Relaxed structures from a DFT study of these cases:
- an O vacancy with added N near the interface of HfO2 on GaN(0001)
- an O vacancy near the interface of HfO2 on GaN(0001)

They can include metastable forms and reference structures, such as a clean host or a free molecule. Learned potentials proposed many of the starting structures, and made any amorphous part.

A periodic cell (Ga75H4Hf36N76O72, charge +2, net moment 1 μB), relaxed in HSE06:
263
Lattice="11.4785 0 0 -0.4415 11.47 0 0.3635 -0.1144 23.3649" pbc="T T T"
N 6.69 0.405 0.094
N 8.932 2.583 0.088
N 5.754 3.327 0.083
N 2.547 3.953 0.118
N 4.885 6.344 0.084
N 1.796 6.998 0.117
N 10.209 7.86 0.111
N 0.969 10.229 0.108
N 0.545 1.563 0.19
N 10.965 4.699 0.158
N 6.961 8.611 0.209
N 4.139 9.312 0.211
N 7.993 5.608 0.278
N 9.305 10.907 0.34
N 3.65 0.945 0.392
Ga 4.355 4.53 0.733
Ga 0.527 8.409 0.716
Ga 8.456 0.823 0.795
Ga 10.724 2.89 0.848
Ga 7.518 3.766 0.799
Ga 1.244 5.239 0.817
Ga 9.817 6.083 0.838
Ga 8.774 9.069 0.753
Ga 2.772 10.568 0.785
Ga 5.37 1.591 0.913
Ga 2.226 2.171 0.909
Ga 3.518 7.563 0.888
Ga 5.817 10.062 0.853
Ga 6.621 6.838 0.953
Ga -0.364 11.363 1.002
N 4.442 4.562 2.719
N 0.505 8.38 2.708
N 8.869 9.125 2.737
N 8.461 0.754 2.758
N 5.374 1.529 2.83
N 2.263 2.244 2.84
N 10.673 2.992 2.802
N 7.568 3.804 2.761
N 1.354 5.306 2.769
N 9.773 6.091 2.786
N 3.572 7.601 2.808
N 5.817 9.965 2.802
N 2.723 10.649 2.768
N 6.657 6.844 2.852
N -0.38 11.402 2.893
Ga 6.709 0.26 3.444
Ga 3.605 0.964 3.421
Ga 8.896 2.525 3.421
Ga 5.793 3.325 3.411
Ga 2.696 4.048 3.409
Ga 11.08 4.794 3.424
Ga 8.015 5.58 3.436
Ga 4.884 6.321 3.438
Ga 1.791 7.095 3.406
Ga 10.216 7.886 3.391
Ga 7.12 8.655 3.427
Ga 4.053 9.402 3.41
Ga 0.976 10.127 3.435
Ga 9.301 10.905 3.421
Ga 0.501 1.736 3.476
N 6.714 0.24 5.383
N 3.621 0.988 5.37
N 0.51 1.761 5.415
N 8.909 2.531 5.382
N 5.817 3.312 5.362
N 2.723 4.068 5.366
N 11.101 4.822 5.387
N 8.022 5.598 5.384
N 4.921 6.353 5.384
N 1.824 7.115 5.365
N 10.225 7.891 5.361
N 7.14 8.649 5.382
N 4.06 9.402 5.367
N 0.966 10.157 5.386
N 9.333 10.928 5.371
Ga 8.476 0.741 6.017
Ga 5.392 1.516 5.986
Ga 2.297 2.272 5.975
Ga 10.67 3.045 6.035
Ga 7.586 3.813 6
Ga 4.492 4.573 6.005
Ga 1.393 5.335 6.004
Ga 9.786 6.114 6.015
Ga 6.691 6.871 6.017
Ga 3.593 7.629 6.003
Ga 0.504 8.382 6.02
Ga 8.903 9.157 6.03
Ga 5.82 9.925 6.011
Ga 2.737 10.675 5.998
Ga 11.103 11.431 5.997
N 5.426 1.516 7.936
N 2.323 2.285 7.918
N 7.611 3.824 7.95
N 2.746 10.691 7.948
N 11.557 -0.018 7.952
N 8.496 0.742 7.968
N 10.696 3.06 8.018
N 4.523 4.581 7.956
N 1.412 5.35 7.973
N 9.79 6.129 7.985
N 6.702 6.884 7.984
N 3.603 7.64 7.968
N 0.509 8.392 7.982
N 8.917 9.183 7.994
N 5.83 9.932 7.965
Ga 3.656 1.015 8.53
Ga 0.58 1.749 8.544
Ga 2.755 4.064 8.538
Ga 6.737 0.235 8.602
Ga 8.898 2.524 8.572
Ga 5.854 3.297 8.564
Ga 11.121 4.88 8.605
Ga 8.026 5.605 8.607
Ga 4.929 6.373 8.595
Ga 1.844 7.138 8.605
Ga 10.218 7.91 8.649
Ga 7.154 8.676 8.627
Ga 4.071 9.423 8.59
Ga 0.972 10.191 8.556
Ga 9.37 10.959 8.657
N 3.696 1.034 10.46
N 0.641 1.764 10.511
N 8.914 2.523 10.537
N 5.896 3.295 10.511
N 2.797 4.068 10.486
N 0.987 10.211 10.496
N 6.775 0.233 10.56
N 11.138 4.896 10.622
N 8.015 5.609 10.577
N 4.907 6.383 10.57
N 1.827 7.143 10.601
N 10.216 7.93 10.622
N 7.154 8.696 10.583
N 4.071 9.438 10.554
N 9.402 10.994 10.639
Ga 10.74 3.037 10.884
Ga 5.452 1.516 11.14
Ga 2.42 2.293 11.103
Ga 4.565 4.552 11.095
Ga 1.491 5.307 11.114
Ga 6.694 6.923 11.135
Ga 0.504 8.477 11.127
Ga 2.752 10.745 11.07
Ga 11.631 -0.003 11.211
Ga 7.63 3.812 11.173
Ga 3.592 7.684 11.191
Ga 5.819 9.963 11.222
Ga 8.495 0.758 11.275
Ga 9.743 6.164 11.283
Ga 8.9 9.211 11.341
N 10.507 2.717 12.755
O 5.448 1.311 12.944
O 4.811 4.248 12.944
H 8.79 9.364 12.905
O 2.602 11.037 12.872
O 2.579 2.443 13.016
O 2.034 5.298 12.968
O 6.399 6.941 12.987
O 0.668 8.654 13.019
O 0.453 0.079 13.079
O 7.707 3.822 13.113
O 9.324 6.362 13.081
O 3.392 7.91 13.093
O 5.726 9.935 13.109
O 8.34 0.81 13.23
O 10.723 3.77 13.533
Hf 1.54 7.074 13.907
Hf 0.785 1.871 13.97
Hf 4.019 0.857 14.137
Hf 6.374 5.154 14.059
Hf 5.149 8.078 14.178
Hf 8.985 2.653 14.281
Hf 3.316 4.355 14.294
Hf 1.329 10.232 14.334
Hf 6.929 11.019 14.489
O 4.646 6.078 14.619
O 11.433 6.11 14.827
Hf 9.407 6.28 14.974
O 6.841 8.991 15.013
O 1.981 0.822 15.124
O 10.61 1.667 15.216
O 1.54 3.385 15.235
O 3.206 10.508 15.184
O 5.754 0.43 15.489
O 4.046 2.551 15.45
O 2.393 5.916 15.489
O 7.422 6.282 15.519
O 1.524 8.325 15.497
O 9.364 4.282 15.66
O 6.121 4.108 15.769
O -0.111 10.239 15.777
O 7.956 2.007 15.926
O 8.517 10.758 15.879
O 4.36 8.451 16.135
O 9.668 7.963 16.194
Hf 0.706 4.908 16.313
Hf 10.663 0.225 16.654
Hf 5.959 2.252 16.712
Hf 7.84 8.908 16.723
Hf 3.082 7.212 16.948
Hf 4.291 10.526 16.901
Hf 2.554 2.228 17.005
Hf -0.01 8.643 17.09
O 6.255 10.096 17.242
O 4.625 5.844 17.271
O 2.314 4.323 17.445
Hf 6.648 5.419 17.395
O 0.778 1.396 17.468
Hf 9.053 3.243 17.48
O 0.321 6.525 17.556
O 3.463 0.519 17.701
O 11.134 3.917 17.716
O 7.149 3.404 17.932
O 1.917 8.807 17.905
O 7.13 7.38 17.972
O 9.816 1.423 18.131
O 4.395 2.878 18.081
O 8.822 5.33 18.092
O 10.596 10.176 18.169
O 5.904 0.782 18.252
O 8.16 9.637 18.744
Hf 3.777 4.788 18.821
O 4.359 9.77 18.828
Hf 10.556 5.581 19.039
O 3.044 6.753 19.004
Hf 11.549 2.29 19.204
O 5.81 5.052 19.31
O 10.031 7.548 19.292
Hf 6.311 10.586 19.253
O 2.207 2.608 19.351
Hf 4.206 1.226 19.625
O 9.943 3.572 19.696
Hf 2.782 8.941 19.715
Hf 7.907 7.706 19.815
Hf 9.611 10.579 19.952
O 11.412 0.622 20.307
O 8.274 0.244 20.438
O 2.318 10.747 20.355
O 1.354 5.071 20.516
O 6.385 8.92 20.48
O 5.629 0.127 20.74
O 5.479 2.575 20.653
O 1.215 7.842 20.785
O 3.839 4.74 20.974
O 10.091 5.816 21.108
O 3.907 7.897 21.137
O 8.971 8.92 21.108
Hf 6.095 4.469 21.189
O 6.97 6.479 21.191
O 11.156 9.901 21.188
O 11.686 2.898 21.293
O 7.851 3.446 21.303
O 2.924 1.487 21.408
Hf 2.522 6.444 21.391
Hf 10.728 7.905 21.35
Hf 6.998 1.4 21.538
Hf 2.148 3.345 21.453
Hf 1.432 -0.044 21.654
Hf 9.944 3.847 21.743
Hf 5.705 7.999 22.116
H 3.977 0.935 22.742
H 8.247 5.732 22.655
H 9.758 10.775 22.695

A periodic cell (Ga75H4Hf36N76O72, charge +1), relaxed in HSE06:
263
Lattice="11.4785 0 0 -0.4415 11.47 0 0.3635 -0.1144 23.3649" pbc="T T T"
N 6.689 0.404 0.095
N 8.935 2.581 0.095
N 5.754 3.327 0.088
N 2.551 3.95 0.122
N 4.883 6.347 0.093
N 1.797 6.996 0.114
N 10.207 7.857 0.107
N 0.969 10.227 0.112
N 0.545 1.56 0.203
N 10.966 4.697 0.165
N 6.959 8.612 0.213
N 4.138 9.312 0.217
N 7.99 5.609 0.282
N 9.305 10.905 0.339
N 3.651 0.943 0.398
Ga 4.356 4.532 0.731
Ga 0.526 8.405 0.71
Ga 8.774 9.067 0.749
Ga 8.456 0.822 0.793
Ga 7.519 3.765 0.797
Ga 1.246 5.237 0.813
Ga 9.816 6.082 0.837
Ga 2.77 10.567 0.788
Ga 5.37 1.591 0.912
Ga 2.227 2.171 0.91
Ga 10.726 2.888 0.853
Ga 3.515 7.563 0.888
Ga 5.816 10.062 0.854
Ga 6.618 6.839 0.954
Ga -0.363 11.36 1.003
N 4.439 4.564 2.72
N 0.502 8.379 2.706
N 8.867 9.124 2.735
N 8.458 0.753 2.757
N 5.371 1.529 2.83
N 2.261 2.245 2.842
N 10.67 2.992 2.805
N 7.565 3.805 2.761
N 1.351 5.307 2.767
N 9.77 6.092 2.785
N 3.567 7.602 2.809
N 5.813 9.965 2.803
N 2.719 10.649 2.77
N 6.653 6.846 2.853
N -0.383 11.4 2.894
Ga 6.705 0.261 3.443
Ga 3.602 0.965 3.423
Ga 8.892 2.525 3.42
Ga 5.789 3.326 3.41
Ga 2.692 4.05 3.41
Ga 11.078 4.795 3.424
Ga 8.013 5.581 3.435
Ga 4.88 6.322 3.439
Ga 1.787 7.094 3.408
Ga 10.213 7.886 3.393
Ga 7.118 8.656 3.427
Ga 4.049 9.402 3.412
Ga 0.972 10.125 3.436
Ga 9.298 10.904 3.421
Ga 0.499 1.735 3.476
N 6.707 0.242 5.38
N 3.614 0.99 5.369
N 0.505 1.762 5.411
N 8.901 2.532 5.377
N 5.808 3.315 5.359
N 2.715 4.072 5.365
N 11.095 4.825 5.383
N 8.018 5.601 5.381
N 4.915 6.356 5.383
N 1.817 7.116 5.367
N 10.22 7.892 5.361
N 7.136 8.652 5.381
N 4.053 9.404 5.368
N 0.96 10.158 5.385
N 9.328 10.929 5.367
Ga 8.47 0.741 6.016
Ga 5.385 1.519 5.987
Ga 2.289 2.275 5.978
Ga 10.664 3.046 6.033
Ga 7.579 3.816 5.996
Ga 4.483 4.575 6.007
Ga 1.384 5.336 6.011
Ga 9.783 6.114 6.02
Ga 6.686 6.874 6.017
Ga 3.586 7.631 6.006
Ga 0.499 8.384 6.025
Ga 8.899 9.16 6.034
Ga 5.814 9.928 6.011
Ga 2.729 10.677 6.002
Ga 11.097 11.434 6
N 11.55 -0.012 7.947
N 5.416 1.52 7.932
N 2.312 2.291 7.915
N 7.598 3.831 7.938
N 2.737 10.696 7.948
N 8.488 0.741 7.96
N 10.685 3.062 8.002
N 4.511 4.586 7.954
N 1.398 5.351 7.978
N 9.787 6.129 7.987
N 6.694 6.89 7.981
N 3.592 7.643 7.968
N 0.503 8.398 7.983
N 8.912 9.186 7.994
N 5.822 9.935 7.961
Ga 3.644 1.023 8.533
Ga 2.744 4.066 8.547
Ga 6.728 0.24 8.601
Ga 0.565 1.758 8.557
Ga 8.889 2.527 8.565
Ga 5.845 3.301 8.562
Ga 11.108 4.866 8.624
Ga 8.019 5.608 8.604
Ga 4.921 6.377 8.596
Ga 1.833 7.138 8.613
Ga 7.148 8.681 8.627
Ga 4.063 9.428 8.591
Ga 0.96 10.199 8.566
Ga 10.213 7.912 8.653
Ga 9.368 10.966 8.664
N 3.682 1.045 10.459
N 0.627 1.775 10.501
N 8.882 2.527 10.502
N 5.88 3.304 10.503
N 2.785 4.075 10.49
N 4.064 9.442 10.55
N 0.975 10.22 10.501
N 6.762 0.238 10.553
N 11.12 4.883 10.637
N 8.006 5.617 10.568
N 4.9 6.389 10.567
N 1.816 7.144 10.604
N 10.211 7.934 10.621
N 7.148 8.704 10.58
N 9.401 11.003 10.641
Ga 10.692 3.025 10.965
Ga 5.44 1.524 11.139
Ga 2.398 2.299 11.118
Ga 4.554 4.558 11.096
Ga 1.473 5.305 11.13
Ga 6.69 6.93 11.132
Ga 0.497 8.487 11.137
Ga 2.744 10.753 11.066
Ga 11.629 0.022 11.25
Ga 7.619 3.815 11.16
Ga 3.583 7.688 11.189
Ga 5.812 9.972 11.223
Ga 8.487 0.77 11.264
Ga 9.738 6.164 11.28
Ga 8.897 9.221 11.339
N 10.57 2.524 12.756
O 5.44 1.331 12.939
O 4.824 4.262 12.94
H 8.789 9.364 12.904
O 2.627 11.036 12.864
O 2.581 2.463 13.025
O 2.046 5.317 12.972
O 6.402 6.952 12.982
O 0.669 8.659 13.023
O 0.486 0.062 13.102
O 7.719 3.849 13.091
O 9.322 6.379 13.071
O 3.402 7.919 13.087
O 5.737 9.945 13.105
O 8.338 0.811 13.207
O 10.888 3.654 13.623
Hf 1.556 7.096 13.917
Hf 0.716 1.967 13.972
Hf 4.006 0.871 14.134
Hf 6.385 5.164 14.055
Hf 9.071 2.685 14.194
Hf 5.155 8.09 14.175
Hf 3.32 4.355 14.286
Hf 1.318 10.289 14.327
Hf 6.948 11.04 14.485
O 4.655 6.089 14.619
O 11.446 6.129 14.827
Hf 9.421 6.283 14.961
O 6.846 9.002 15.007
O 1.997 0.836 15.131
O 3.222 10.51 15.174
O 10.597 1.663 15.299
O 1.602 3.382 15.281
O 4.085 2.561 15.447
O 5.768 0.43 15.485
O 2.399 5.908 15.499
O 7.433 6.296 15.516
O 1.538 8.323 15.512
O 9.391 4.298 15.618
O 6.138 4.122 15.769
O -0.111 10.224 15.788
O 7.969 2.028 15.882
O 8.521 10.754 15.89
O 4.368 8.449 16.138
O 9.67 7.962 16.197
Hf 0.702 4.899 16.301
Hf 10.681 0.211 16.667
Hf 5.983 2.252 16.683
Hf 7.842 8.903 16.714
Hf 3.096 7.205 16.948
Hf 4.297 10.53 16.886
Hf 2.56 2.217 16.972
Hf 0.001 8.629 17.081
O 6.257 10.088 17.244
O 4.632 5.836 17.276
Hf 9.063 3.196 17.393
Hf 6.672 5.406 17.39
O 0.797 1.38 17.496
O 2.295 4.322 17.477
O 0.301 6.505 17.562
O 3.469 0.511 17.697
O 11.123 3.89 17.697
O 7.176 3.381 17.919
O 1.919 8.785 17.914
O 8.821 5.301 18.048
O 7.137 7.374 17.976
O 9.82 1.406 18.148
O 4.401 2.874 18.067
O 5.909 0.785 18.244
O 10.613 10.145 18.192
O 8.159 9.638 18.745
Hf 3.783 4.774 18.811
O 4.359 9.77 18.824
Hf 10.526 5.556 19.021
O 3.054 6.745 19.016
Hf 11.558 2.29 19.203
Hf 6.309 10.592 19.245
O 5.832 5.038 19.302
O 9.997 7.519 19.306
O 2.235 2.599 19.374
Hf 4.205 1.235 19.604
O 9.968 3.574 19.711
Hf 2.789 8.938 19.712
Hf 7.896 7.721 19.816
Hf 9.616 10.579 19.951
O 11.413 0.622 20.314
O 2.306 10.736 20.349
O 8.272 0.246 20.44
O 1.364 5.056 20.532
O 6.379 8.935 20.49
O 5.482 2.578 20.648
O 5.625 0.132 20.734
O 1.211 7.835 20.783
O 3.855 4.741 20.973
O 10.098 5.803 21.115
O 3.908 7.902 21.143
O 8.971 8.926 21.111
Hf 6.102 4.467 21.176
O 6.963 6.487 21.193
O 11.156 9.895 21.192
O 0.226 2.885 21.307
O 7.858 3.443 21.308
Hf 10.723 7.894 21.338
O 2.933 1.468 21.421
Hf 2.165 3.334 21.448
Hf 2.525 6.438 21.378
Hf 6.996 1.398 21.531
Hf 1.432 -0.048 21.65
Hf 9.96 3.843 21.743
Hf 5.702 8.001 22.116
H 3.972 0.933 22.747
H 8.249 5.728 22.657
H 9.762 10.771 22.695

A periodic cell (Ga75H4Hf36N76O72, net moment 1 μB), relaxed in HSE06:
263
Lattice="11.4785 0 0 -0.4415 11.47 0 0.3635 -0.1144 23.3649" pbc="T T T"
N 6.715 0.454 0.084
N 5.765 3.451 0.111
N 2.567 4.05 0.114
N 10.248 7.893 0.096
N 0.995 10.277 0.108
N 0.586 1.69 0.247
N 8.97 2.633 0.158
N 10.979 4.741 0.21
N 4.839 6.445 0.189
N 1.808 7.06 0.244
N 6.975 8.669 0.224
N 4.13 9.382 0.198
N 7.995 5.67 0.303
N 9.334 10.971 0.299
N 3.66 1.034 0.372
Ga 0.523 8.466 0.738
Ga 8.809 9.112 0.673
Ga 8.481 0.876 0.806
Ga 7.546 3.824 0.809
Ga 4.364 4.628 0.759
Ga 9.823 6.136 0.835
Ga 5.817 10.108 0.838
Ga 2.79 10.648 0.78
Ga 5.391 1.682 0.857
Ga 2.25 2.261 0.938
Ga 10.741 2.953 0.903
Ga 1.233 5.278 0.869
Ga -0.33 11.462 0.937
Ga 6.616 6.898 0.961
Ga 3.534 7.675 0.952
N 4.416 4.627 2.749
N 0.483 8.446 2.726
N 8.857 9.187 2.698
N 8.444 0.804 2.76
N 5.36 1.592 2.796
N 10.652 3.051 2.849
N 7.55 3.862 2.774
N 1.332 5.361 2.81
N 9.753 6.15 2.792
N 5.791 10.026 2.792
N 2.704 10.722 2.764
N 0.046 -0.006 2.853
N 2.258 2.316 2.862
N 6.639 6.906 2.863
N 3.547 7.683 2.863
Ga 6.684 0.32 3.423
Ga 3.594 1.031 3.415
Ga 8.87 2.578 3.423
Ga 5.77 3.383 3.401
Ga 2.674 4.112 3.438
Ga 11.051 4.854 3.439
Ga 7.994 5.639 3.433
Ga 4.863 6.39 3.441
Ga 1.762 7.159 3.418
Ga 10.187 7.95 3.378
Ga 7.108 8.723 3.397
Ga 4.03 9.479 3.422
Ga 0.949 10.197 3.423
Ga 9.294 10.955 3.395
Ga 0.485 1.784 3.468
N 10.175 7.947 5.347
N 6.66 0.295 5.365
N 3.567 1.043 5.365
N 0.461 1.806 5.404
N 8.853 2.578 5.379
N 5.764 3.364 5.354
N 2.664 4.118 5.385
N 11.05 4.873 5.389
N 7.974 5.651 5.381
N 4.87 6.412 5.381
N 1.77 7.167 5.375
N 7.094 8.714 5.358
N 4.009 9.466 5.371
N 0.916 10.216 5.378
N 9.29 10.98 5.353
Ga 11.493 0.016 5.998
Ga 8.423 0.786 6.002
Ga 5.335 1.568 5.971
Ga 2.233 2.318 5.983
Ga 10.617 3.09 6.018
Ga 7.533 3.864 5.99
Ga 4.435 4.63 5.988
Ga 1.331 5.387 6.015
Ga 9.742 6.169 6
Ga 6.64 6.936 5.99
Ga 3.539 7.688 5.993
Ga 0.45 8.44 6.013
Ga 8.853 9.21 6.015
Ga 5.77 9.981 5.998
Ga 2.681 10.729 5.998
N 11.477 0.034 7.95
N 5.327 1.561 7.913
N 2.213 2.323 7.926
N 7.528 3.872 7.94
N 4.428 4.637 7.924
N 6.623 6.95 7.947
N 3.525 7.692 7.95
N 5.749 9.982 7.948
N 2.664 10.73 7.945
N 8.409 0.776 7.95
N 10.608 3.098 7.978
N 1.319 5.388 7.977
N 9.733 6.173 7.952
N 0.435 8.442 7.968
N 8.845 9.22 7.974
Ga 3.555 1.058 8.519
Ga 5.747 3.349 8.516
Ga 2.668 4.104 8.526
Ga 7.961 5.681 8.542
Ga 6.639 0.286 8.581
Ga 0.453 1.808 8.585
Ga 8.833 2.559 8.554
Ga 11.02 4.889 8.615
Ga 4.853 6.423 8.561
Ga 1.766 7.178 8.589
Ga 10.147 7.945 8.638
Ga 7.077 8.735 8.614
Ga 3.995 9.466 8.591
Ga 0.885 10.238 8.559
Ga 9.291 10.993 8.642
N 3.55 1.069 10.44
N 5.74 3.355 10.446
N 6.628 0.292 10.531
N 8.796 2.546 10.498
N 2.687 4.09 10.464
N 7.946 5.705 10.48
N 4.824 6.427 10.516
N 0.877 10.245 10.494
N 0.454 1.816 10.551
N 11.002 4.895 10.607
N 1.744 7.162 10.564
N 10.136 7.953 10.596
N 7.06 8.763 10.564
N 3.982 9.468 10.556
N 9.297 11.014 10.612
Ga 7.505 3.899 10.945
Ga 5.303 1.583 11.107
Ga 2.245 2.314 11.067
Ga 10.556 3.086 11.137
Ga 4.445 4.622 11.075
Ga 1.349 5.324 11.057
Ga 6.611 6.971 11.081
Ga 0.423 8.491 11.116
Ga 2.648 10.771 11.056
Ga 11.513 0.025 11.24
Ga 8.37 0.765 11.197
Ga 3.506 7.698 11.181
Ga 5.728 10.026 11.243
Ga 9.658 6.191 11.29
Ga 8.821 9.23 11.327
O 7.498 4.028 12.782
O 5.171 1.514 12.9
O 1.738 5.199 12.892
O 6.352 6.974 12.915
H 8.788 9.315 12.883
O 2.521 10.999 12.857
O 2.275 2.423 12.975
N 10.293 2.664 12.965
O 4.557 4.493 12.961
O 0.646 8.585 12.981
O 0.292 0.017 13.113
O 8.164 0.711 13.145
O 9.423 6.277 13.108
O 3.375 7.78 13.081
O 5.655 10.047 13.126
Hf 1.508 6.996 13.893
Hf 8.294 2.619 13.973
Hf 6.286 5.178 14.049
Hf 0.461 1.786 14.095
Hf 2.97 3.994 14.073
Hf 5.206 8.248 14.082
Hf 3.943 0.747 14.177
Hf 1.283 10.137 14.338
Hf 7.054 11.042 14.766
O 0.021 5.936 14.939
O 4.912 6.356 14.861
O 6.977 8.938 14.932
O 6.46 3.407 15.004
Hf 9.464 6.027 15.024
O 1.95 0.735 15.093
O 9.376 3.898 15.054
O 3.175 10.36 15.15
O 1.364 3.274 15.282
O 2.543 5.721 15.289
O 3.939 2.518 15.425
O 1.471 8.22 15.443
O 5.631 0.389 15.463
O 10.568 1.631 15.549
O 7.471 5.96 15.534
O 7.925 1.505 15.722
O -0.084 10.101 15.791
O 8.704 10.6 15.914
O 4.493 8.456 16.09
O 9.684 7.785 16.186
Hf 0.899 4.92 16.476
Hf 5.988 2.198 16.604
Hf 3.866 6.649 16.574
Hf 7.962 8.784 16.669
Hf 10.814 0.038 16.791
Hf 9.373 2.921 16.912
Hf 4.308 10.412 16.853
O 6.373 10.16 17.038
Hf 2.574 2.133 17.07
O 5.137 5.227 17.124
Hf 0.118 8.465 17.114
O 9.296 5.106 17.165
O 2.582 4.307 17.373
O 7.455 3.273 17.535
O 0.895 1.182 17.599
O 11.281 3.674 17.61
O 3.541 0.434 17.704
Hf 7.184 5.342 17.657
O 0.333 6.416 17.681
O 7.114 7.398 17.932
O 1.846 8.878 17.959
O 9.872 1.318 18.149
O 4.488 2.72 18.102
O 6.049 0.733 18.231
O 10.682 10.025 18.213
O 3.469 6.636 18.599
O 8.244 9.535 18.701
O 4.509 9.649 18.738
Hf 3.995 4.63 18.862
Hf 10.312 5.489 18.921
Hf 6.428 10.488 19.132
Hf 11.559 2.205 19.232
O 2.175 2.69 19.309
O 5.98 4.804 19.329
O 8.339 5.666 19.341
O 10.162 7.527 19.302
Hf 2.926 8.647 19.546
Hf 4.407 1.075 19.6
O 10.06 3.58 19.696
Hf 7.986 7.606 19.842
Hf 9.722 10.405 19.965
O 11.494 0.5 20.344
O 8.407 0.107 20.416
O 2.544 10.441 20.384
O 6.456 8.889 20.461
O 5.778 -0.021 20.677
O 5.612 2.427 20.687
O 1.614 5.009 20.723
O 1.459 7.637 20.8
O 4.062 4.616 21.001
O 4.059 7.651 21.046
O 9.091 8.788 21.147
O 11.342 9.713 21.08
Hf 6.239 4.372 21.228
O 10.281 5.753 21.164
O 2.996 1.347 21.254
O 0.254 2.834 21.299
O 7.971 3.295 21.335
O 6.897 6.461 21.343
Hf 10.913 7.735 21.284
Hf 7.146 1.262 21.465
Hf 2.196 3.237 21.452
Hf 1.17 11.194 21.506
Hf 10.034 3.832 21.732
Hf 2.731 6.311 21.665
Hf 5.755 8.016 22.084
H 3.957 1.007 22.719
H 8.249 5.785 22.677
H 9.757 10.913 22.653
